First-principles data

Task: estimate the PBEsol result for Si: the Si(001) surface with 1 Al, 2 O and 1 H added, structure a3cc2f.
Answer: energy relative to the starting structure -0.94 eV

Task: estimate the PBEsol result for HfO2: monoclinic HfO2 with 1 C, 1 F and 3 H added, and 1 O removed, structure aae56d.
Answer: energy relative to the starting structure -2.51 eV